With transition-state theory on rev-vdW-DF2//r2SCAN+rVV10, we obtain for the reaction [C6H5N]H* + LaCp3 → [C6H5N]La(C5H5)2* + CpH (LaCp3 = tris(cyclopentadienyl)lanthanum) at a full inhibitor layer of aniline (bound by aniline + OH* → C6H6N* + H2O; 4.2 per nm²), less one molecule per cell, on amorphous HfO2 with 6.7 OH per 100 Å² of surface (surface cell area 1.19 nm², p = 10 Pa) (remark: not checked against measurements; one patch of a glass that a learned potential made; with estimated vibrations) a log10 of the site-normalised net rate (s⁻¹) at 150 °C, parallel reactions not considered of -14.7, a log10 of the site-normalised net rate (s⁻¹) at 250 °C, parallel reactions not considered of -12.4 and a log10 of the site-normalised net rate (s⁻¹) at 350 °C, parallel reactions not considered of -10.9.